Simulation summary

formula & space group & method & result \\
\hline
monoclinic AuSbTe & C2/c & r²SCAN+rVV10 shifted to the HSE06 gap & static index of refraction (electronic only) 5.91; electronic dielectric constant 35.0; n at 589 nm 4.37; birefringence Δn at long wavelengths 0.677; birefringence at a wavelength of 589 nm 0.463; direct absorption onset at α = 1 μm⁻¹ 0.71 eV \\
K8ThMo6O24 & P-1 & DFT (r2SCAN) & E_above_hull 2 meV per atom; E_coh per atom 5.36 eV/atom; calculated density 3.84 g cm⁻³; ΔE_f with SOC -2.421 eV/atom \\